Computed values

TeSe (Fm3̄m, cubic) | PET-OMAD-S (machine-learned potential) | volume per atom: 26 Å³ per atom